Computed values

Q: What does DFT (r2SCAN) give for a W_Nb center in NbSi2 (P3112, No. 151) (1 in 9)?
A: The a-axis lattice constant is 4.780 Å, the c-axis length is 6.565 Å, the ⟨d⟩ from the doped site to its 10 NNs is 2.679 Å and the relative change in volume per atom is -1.018 %.

Q: What does DFT-PBEsol give for orthorhombic TiNiSi (Pnma, No. 62)?
A: The DOS within ~0.4 eV of E_F is 0.533 states/eV per atom.

Task: estimate the r2SCAN+D3(BJ) result for MgAuSb(110) (F-43m, No. 216) (6.8 Å film).
Answer: surface energy per unit area 0.91 J m⁻²

Q: What does HSEsol give for FeNi5(010) (Cmmm, No. 65) (15.6 Å film) (remark: doubtful: it includes the strain energy of another functional's geometry)?
A: The surface energy per unit area is 2.32 J m⁻².